formula & case & method & remark & quadrupole coupling C_Q of ¹⁷O [MHz] \\
\hline
amorphous InGaZnO4 generated with a cooling rate of 3 K/ps & O atom (bonded to 2 In and 1 Ga at 1.86 to 2.17 Å), defect-free, quenched sample 8 & HSE06 on r2SCAN geometries & such values missed their lab check; a learned potential made the glass & 5.68 \\